HSE06+D3(BJ) predicts that trigonal Mo3S2Se4Te2W in P3m1, #156 (remark: doubtful: it includes the strain energy of another functional's geometry) has a formation energy of -0.61 eV/atom.